{"formula": "α-cristobalite SiO2(101) with 4.9 single silanols per nm²", "case": "those unreacted O-H bonds that were held in place (4 per cell) around the step O-H* + SiMe3(OMe) → O-SiMe2(OMe)* + CH4, 1.6 nm² cell", "xc": "finite-field PBEsol", "remark": "not checked against measurements; each bond is taken as a local mode", "sum of the infrared intensities of their stretching vibrations before the step, for light polarized along the surface normal [km/mol]": 24}
{"formula": "otherwise hydrogen-terminated Si(110) surface", "case": "those unreacted Si-H bonds that were held in place (9 per cell) around the step SiH2CH3* → SiH* + CH4(g) (at two bonded surface atoms (Si-SiH2CH3 and Si-H)), 1.3 nm² per periodic cell", "xc": "finite-field PBEsol", "remark": "not checked against measurements; each bond is taken as a local mode", "sum of the infrared intensities of their stretching vibrations before the step, for light polarized along the surface normal [km/mol]": 56}